Calculated properties

TiO₂ in the rutile structure with Ti partially replaced by Al and Ta (1 and 1, respectively, in 8 formula units), film orientation: (110), biaxial strain: 0%, space group: Cm, configuration: lowest in energy found, axes: ideal rutile cell with a ≤ b
functional: DFT (LDA)
remark: not checked against measurements; for one orientation of the dopants; undoped rutile TiO2 comes out much too soft; includes local shifts around the defects
mean polar displacement Δ_Ti along a: 0.017 Å
avg. Ti polar shift ∥ b: 0.017 Å
mean Ti polar displacement along the c axis: 0.033 Å

amorphous HfO₂ with 6.7×10¹⁴ OH/cm², reaction O-H* + HfCp2Me2 → O-Hf(C5H5)Me2* + CpH (HfCp2Me2 = bis(cyclopentadienyl)dimethylhafnium) at a full inhibitor layer of trimethoxy(propyl)silane (bound by Si(nPr)(OMe)3 + H* → SiC5H13O2* + CH4O; 2.5 per nm²), 10 Pa gas pressure, 1.19 nm² cell
functional: transition-state theory on optB88-vdW//r²SCAN+rVV10
remark: not checked against measurements; from a constrained structure, not a true saddle; one patch of a glass that a learned potential made; other bonds change too; with estimated vibrations
log k (base 10, k in s⁻¹) for the surface reaction from the adsorbed state at 250 °C: -26.7

B1 MgO, Hf_Mg, net charge +2 per defect, number density 1 x 10^20/cm^3, scattering by free charge carriers excluded
functional: PBEsol (partly with r²SCAN force constants) + T-matrix and Boltzmann transport
remark: the same calculation in r2SCAN missed its lab check on dopants that give free carriers; the defect's scattering is probably a little low
avg. phonon-defect scattering rate (ΔIFC only, f = 2 THz): 0.082 ns⁻¹
avg. phonon-defect scattering rate (ΔIFC only, f = 3 THz): 0.58 ns⁻¹
avg. phonon-defect scattering rate (ΔIFC only, f = 4 THz): 1.9 ns⁻¹
avg. phonon-defect scattering rate (ΔIFC only, f = 6 THz): 12 ns⁻¹
avg. phonon-defect scattering rate (ΔIFC only, f = 8 THz): 92 ns⁻¹
avg. phonon-defect scattering rate (ΔIFC only, f = 12 THz): 200 ns⁻¹

dissociation step *CH₃CH → *CH₃ + *CH on the (0001) facet of Co
functional: rev-vdW-DF2
remark: this method missed its lab check
E_a from the adsorbed reactant: 0.97 eV

a-InGaZnO₄ (cooling rate 270 K/ps), Ga atom (neighbours O at 1.86, 1.90 and 1.91 Å; H at 1.67 and 2.05 Å; nearest metal Zn at 3.17 Å; 1.67 Å from the defect) at an O vacancy holding two H (charge 0; as two H on metals; the missing O was bonded to 1 In, 1 Ga and 2 Zn; nearest metals Ga at 1.8 Å, Zn at 2.0 Å, In at 2.2 Å, Zn at 2.3 Å and In at 3.6 Å)
functional: LAK ΔSCF on r²SCAN geometries
remark: not checked against measurements; a learned potential made the glass
Ga 2p BE shift vs. mean Ga BE of the defect-free film: 0.33 eV

cyclo[C(CHCH)CCHCHCH]* + * → cyclo[C(CCH)CCHCHCH]* + H* over Rh(211)
functional: harmonic transition-state theory on optB88-vdW//rev-vdW-DF2
remark: the same calculation in rev-vdW-DF2 missed its lab check on barriers
base-10 logarithm of the forward reaction rate constant in s⁻¹ at 200 °C: 8.4
base-10 logarithm of the forward reaction rate constant in s⁻¹ at 300 °C: 9.2
base-10 logarithm of the forward reaction rate constant in s⁻¹ at 400 °C: 9.9
base-10 logarithm of the per-site reverse rate constant in s⁻¹ at 300 °C and unit coverages: 6.8

bare Ru(0001) surface, reaction SiMe3(NEt2) → C7H18NSi* + H* (by C-H scission; SiMe3(NEt2) = (diethylamino)trimethylsilane), cell footprint 1.01 nm²
functional: RPBE//r²SCAN+rVV10
remark: not checked against measurements
reaction energy to the adsorbed products relative to the separated reactants (annealed surface): 0.89 eV

the gas-phase reaction GeH3(OMe) → GeH2(OMe) + H
functional: a collision-limit estimate on PBE0-D3(BJ)
remark: not checked against measurements
maximum possible log10 k∞ at 200 °C, k∞ in s⁻¹: -19.6
maximum possible log10 k∞ at 300 °C, k∞ in s⁻¹: -13.2
maximum possible log10 k∞ at 400 °C, k∞ in s⁻¹: -8.7